SrCa₂As₂ (space group P3̄m1) by r²SCAN+rVV10 -> Sr c-axis RMS displacement at 298 K 0.104 Å, 298 K rms displacement ⟨u_⊥c²⟩^(1/2) of strontium atoms 0.114 Å, Ca c-axis RMS displacement at 298 K 0.115 Å, 298 K rms displacement ⟨u_⊥c²⟩^(1/2) of calcium atoms 0.103 Å, As c-axis RMS displacement at 298 K 0.108 Å, 298 K rms displacement ⟨u_⊥c²⟩^(1/2) of arsenic atoms 0.098 Å
RhNbO4 (space group I41md) by DFT (r2SCAN) -> Rh c-axis RMS displacement at 298 K 0.052 Å, 298 K rms displacement ⟨u_⊥c²⟩^(1/2) of rhodium atoms 0.052 Å, Nb c-axis RMS displacement at 298 K 0.062 Å, 298 K rms displacement ⟨u_⊥c²⟩^(1/2) of niobium atoms 0.068 Å, O c-axis RMS displacement at 298 K 0.066 Å, 298 K rms displacement ⟨u_⊥c²⟩^(1/2) of oxygen atoms 0.076 Å
Li2ZnBr4 (space group Pnma) by DFT (r2SCAN) -> √⟨u_a²⟩ of Br at 298 K 0.150 Å, rms displacement of Br along the b axis at 298 K 0.151 Å, Br c-axis RMS displacement at 298 K 0.136 Å
BaAu (space group Pnma) by DFT (r2SCAN) -> √⟨u_a²⟩ of Ba at 298 K 0.129 Å, rms displacement of Ba along the b axis at 298 K 0.128 Å, Ba c-axis RMS displacement at 298 K 0.125 Å, √⟨u_a²⟩ of Au at 298 K 0.135 Å, rms displacement of Au along the b axis at 298 K 0.142 Å, Au c-axis RMS displacement at 298 K 0.143 Å
Li₂O₂ (space group P6̄2m) by DFT (r2SCAN) -> Li c-axis RMS displacement at 298 K 0.111 Å, 298 K rms displacement ⟨u_⊥c²⟩^(1/2) of lithium atoms 0.105 Å, O c-axis RMS displacement at 298 K 0.092 Å, 298 K rms displacement ⟨u_⊥c²⟩^(1/2) of oxygen atoms 0.090 Å
CoFeO(PO₄) (space group Pnma) by r²SCAN+U -> √⟨u_a²⟩ of Co at 298 K 0.086 Å, rms displacement of Co along the b axis at 298 K 0.066 Å, Co c-axis RMS displacement at 298 K 0.071 Å, √⟨u_a²⟩ of Fe at 298 K 0.071 Å, rms displacement of Fe along the b axis at 298 K 0.065 Å, Fe c-axis RMS displacement at 298 K 0.080 Å
Ca₂AlMoO₆ (space group P2₁/c) by r²SCAN+U -> √⟨u_a²⟩ of Ca at 298 K 0.081 Å, rms displacement of Ca along the b axis at 298 K 0.082 Å, Ca c-axis RMS displacement at 298 K 0.081 Å, √⟨u_a²⟩ of Al at 298 K 0.061 Å, rms displacement of Al along the b axis at 298 K 0.059 Å, Al c-axis RMS displacement at 298 K 0.059 Å
CsTbSiS₄ (space group P2₁2₁2₁) by r²SCAN+rVV10 -> √⟨u_a²⟩ of Si at 298 K 0.100 Å, rms displacement of Si along the b axis at 298 K 0.097 Å, Si c-axis RMS displacement at 298 K 0.106 Å, √⟨u_a²⟩ of S at 298 K 0.113 Å, rms displacement of S along the b axis at 298 K 0.111 Å, S c-axis RMS displacement at 298 K 0.113 Å
SrMoSbO₆ (space group P3̄1c) by r²SCAN+U -> Sr c-axis RMS displacement at 298 K 0.083 Å, 298 K rms displacement ⟨u_⊥c²⟩^(1/2) of strontium atoms 0.104 Å, Mo c-axis RMS displacement at 298 K 0.090 Å, 298 K rms displacement ⟨u_⊥c²⟩^(1/2) of molybdenum atoms 0.072 Å, Sb c-axis RMS displacement at 298 K 0.090 Å, 298 K rms displacement ⟨u_⊥c²⟩^(1/2) of antimony atoms 0.070 Å
ordered Hg₀.₂₅Zn₀.₇₅Se (space group Pmn2₁) by r²SCAN+rVV10 -> √⟨u_a²⟩ of Se at 298 K 0.108 Å, rms displacement of Se along the b axis at 298 K 0.109 Å, Se c-axis RMS displacement at 298 K 0.106 Å
MgMn₃O₇ (space group R3̄) by r²SCAN+U -> Mg c-axis RMS displacement at 298 K 0.083 Å, 298 K rms displacement ⟨u_⊥c²⟩^(1/2) of magnesium atoms 0.083 Å, Mn c-axis RMS displacement at 298 K 0.085 Å, 298 K rms displacement ⟨u_⊥c²⟩^(1/2) of manganese atoms 0.056 Å, O c-axis RMS displacement at 298 K 0.091 Å, 298 K rms displacement ⟨u_⊥c²⟩^(1/2) of oxygen atoms 0.072 Å
BaAl₄As₂O₁₂ (space group I4/m) by DFT (r2SCAN) -> Ba c-axis RMS displacement at 298 K 0.092 Å, 298 K rms displacement ⟨u_⊥c²⟩^(1/2) of barium atoms 0.079 Å, Al c-axis RMS displacement at 298 K 0.052 Å, 298 K rms displacement ⟨u_⊥c²⟩^(1/2) of aluminum atoms 0.059 Å, As c-axis RMS displacement at 298 K 0.044 Å, 298 K rms displacement ⟨u_⊥c²⟩^(1/2) of arsenic atoms 0.051 Å
Ag3TaSe3S (space group R3m) by r²SCAN+rVV10 -> Ag c-axis RMS displacement at 298 K 0.192 Å, 298 K rms displacement ⟨u_⊥c²⟩^(1/2) of silver atoms 0.191 Å, Ta c-axis RMS displacement at 298 K 0.115 Å, 298 K rms displacement ⟨u_⊥c²⟩^(1/2) of tantalum atoms 0.115 Å, Se c-axis RMS displacement at 298 K 0.160 Å, 298 K rms displacement ⟨u_⊥c²⟩^(1/2) of selenium atoms 0.150 Å
Na₂SrMgBi₂ (space group Pmc2₁) by r²SCAN+rVV10 -> √⟨u_a²⟩ of Mg at 298 K 0.121 Å, rms displacement of Mg along the b axis at 298 K 0.129 Å, Mg c-axis RMS displacement at 298 K 0.132 Å, √⟨u_a²⟩ of Bi at 298 K 0.115 Å, rms displacement of Bi along the b axis at 298 K 0.117 Å, Bi c-axis RMS displacement at 298 K 0.117 Å
LiBa₃SbO₆ (space group R3̄c) by DFT (r2SCAN) -> Li c-axis RMS displacement at 298 K 0.170 Å, 298 K rms displacement ⟨u_⊥c²⟩^(1/2) of lithium atoms 0.228 Å, Ba c-axis RMS displacement at 298 K 0.088 Å, 298 K rms displacement ⟨u_⊥c²⟩^(1/2) of barium atoms 0.085 Å, Sb c-axis RMS displacement at 298 K 0.068 Å, 298 K rms displacement ⟨u_⊥c²⟩^(1/2) of antimony atoms 0.066 Å
CuRhSnS₄ (space group Imma) by DFT (r2SCAN) -> √⟨u_a²⟩ of Cu at 298 K 0.100 Å, rms displacement of Cu along the b axis at 298 K 0.114 Å, Cu c-axis RMS displacement at 298 K 0.105 Å, √⟨u_a²⟩ of Rh at 298 K 0.062 Å, rms displacement of Rh along the b axis at 298 K 0.065 Å, Rh c-axis RMS displacement at 298 K 0.062 Å
AlOF (space group Pnma) by DFT (r2SCAN) -> √⟨u_a²⟩ of F at 298 K 0.086 Å, rms displacement of F along the b axis at 298 K 0.093 Å, F c-axis RMS displacement at 298 K 0.083 Å
ThNF (space group R3̄m) by DFT (r2SCAN) -> Th c-axis RMS displacement at 298 K 0.059 Å, 298 K rms displacement ⟨u_⊥c²⟩^(1/2) of thorium atoms 0.058 Å, N c-axis RMS displacement at 298 K 0.075 Å, 298 K rms displacement ⟨u_⊥c²⟩^(1/2) of nitrogen atoms 0.073 Å, F c-axis RMS displacement at 298 K 0.090 Å, 298 K rms displacement ⟨u_⊥c²⟩^(1/2) of fluorine atoms 0.094 Å
CrSbS₃ (space group Pnma) by r²SCAN+rVV10 -> √⟨u_a²⟩ of S at 298 K 0.095 Å, rms displacement of S along the b axis at 298 K 0.085 Å, S c-axis RMS displacement at 298 K 0.091 Å
Ti₂Pt₂InSb (space group I4̄2d) by DFT (r2SCAN) -> Ti c-axis RMS displacement at 298 K 0.069 Å, 298 K rms displacement ⟨u_⊥c²⟩^(1/2) of titanium atoms 0.069 Å, Pt c-axis RMS displacement at 298 K 0.068 Å, 298 K rms displacement ⟨u_⊥c²⟩^(1/2) of platinum atoms 0.068 Å, In c-axis RMS displacement at 298 K 0.072 Å, 298 K rms displacement ⟨u_⊥c²⟩^(1/2) of indium atoms 0.073 Å
Ba2GeN2 (space group Cmce) by DFT (r2SCAN) -> √⟨u_a²⟩ of N at 298 K 0.146 Å, rms displacement of N along the b axis at 298 K 0.098 Å, N c-axis RMS displacement at 298 K 0.118 Å
Na₂Mg(SeO₄)₂·2H₂O (space group P1̄) by DFT (r2SCAN) -> √⟨u_a²⟩ of O at 298 K 0.116 Å, rms displacement of O along the b axis at 298 K 0.118 Å, O c-axis RMS displacement at 298 K 0.117 Å
Sr₃EuCl₈ (space group I4/mmm) by r²SCAN+rVV10 -> Sr c-axis RMS displacement at 298 K 0.114 Å, 298 K rms displacement ⟨u_⊥c²⟩^(1/2) of strontium atoms 0.114 Å, Eu c-axis RMS displacement at 298 K 0.116 Å, 298 K rms displacement ⟨u_⊥c²⟩^(1/2) of europium atoms 0.115 Å, Cl c-axis RMS displacement at 298 K 0.123 Å, 298 K rms displacement ⟨u_⊥c²⟩^(1/2) of chlorine atoms 0.123 Å
breyite (CaSiO₃) by DFT (r2SCAN) -> √⟨u_a²⟩ of O at 298 K 0.093 Å, rms displacement of O along the b axis at 298 K 0.092 Å, O c-axis RMS displacement at 298 K 0.087 Å
Na3PaSn2S6 (space group C2/m) by DFT (r2SCAN) -> √⟨u_a²⟩ of Sn at 298 K 0.154 Å, rms displacement of Sn along the b axis at 298 K 0.154 Å, Sn c-axis RMS displacement at 298 K 0.129 Å, √⟨u_a²⟩ of S at 298 K 0.122 Å, rms displacement of S along the b axis at 298 K 0.124 Å, S c-axis RMS displacement at 298 K 0.115 Å
BaSe₂ (space group C2/c) by r²SCAN+rVV10 -> √⟨u_a²⟩ of Ba at 298 K 0.126 Å, rms displacement of Ba along the b axis at 298 K 0.130 Å, Ba c-axis RMS displacement at 298 K 0.124 Å, √⟨u_a²⟩ of Se at 298 K 0.123 Å, rms displacement of Se along the b axis at 298 K 0.141 Å, Se c-axis RMS displacement at 298 K 0.139 Å
M'-LuTaO₄ (space group P2/c) by DFT (r2SCAN) -> √⟨u_a²⟩ of O at 298 K 0.075 Å, rms displacement of O along the b axis at 298 K 0.079 Å, O c-axis RMS displacement at 298 K 0.079 Å
YBi₂O₄I (space group P4/mmm) by DFT (r2SCAN) -> Y c-axis RMS displacement at 298 K 0.089 Å, 298 K rms displacement ⟨u_⊥c²⟩^(1/2) of yttrium atoms 0.071 Å, Bi c-axis RMS displacement at 298 K 0.078 Å, 298 K rms displacement ⟨u_⊥c²⟩^(1/2) of bismuth atoms 0.075 Å, O c-axis RMS displacement at 298 K 0.096 Å, 298 K rms displacement ⟨u_⊥c²⟩^(1/2) of oxygen atoms 0.081 Å
Mg₃MoO₆ (space group R3̄) by DFT (r2SCAN) -> Mg c-axis RMS displacement at 298 K 0.081 Å, 298 K rms displacement ⟨u_⊥c²⟩^(1/2) of magnesium atoms 0.080 Å, Mo c-axis RMS displacement at 298 K 0.067 Å, 298 K rms displacement ⟨u_⊥c²⟩^(1/2) of molybdenum atoms 0.064 Å, O c-axis RMS displacement at 298 K 0.082 Å, 298 K rms displacement ⟨u_⊥c²⟩^(1/2) of oxygen atoms 0.079 Å
saltonseaite (K3NaMnCl6) (space group R-3c) by r²SCAN+U+rVV10 -> Cl c-axis RMS displacement at 298 K 0.132 Å, 298 K rms displacement ⟨u_⊥c²⟩^(1/2) of chlorine atoms 0.140 Å
MnZr(BO3)2 (space group R-3) by r²SCAN+U -> Mn c-axis RMS displacement at 298 K 0.080 Å, 298 K rms displacement ⟨u_⊥c²⟩^(1/2) of manganese atoms 0.078 Å, Zr c-axis RMS displacement at 298 K 0.067 Å, 298 K rms displacement ⟨u_⊥c²⟩^(1/2) of zirconium atoms 0.065 Å, B c-axis RMS displacement at 298 K 0.079 Å, 298 K rms displacement ⟨u_⊥c²⟩^(1/2) of boron atoms 0.068 Å
Bi₃InMo₂O₁₂ (space group C2/c) by DFT (r2SCAN) -> √⟨u_a²⟩ of Mo at 298 K 0.081 Å, rms displacement of Mo along the b axis at 298 K 0.097 Å, Mo c-axis RMS displacement at 298 K 0.083 Å, √⟨u_a²⟩ of O at 298 K 0.108 Å, rms displacement of O along the b axis at 298 K 0.110 Å, O c-axis RMS displacement at 298 K 0.108 Å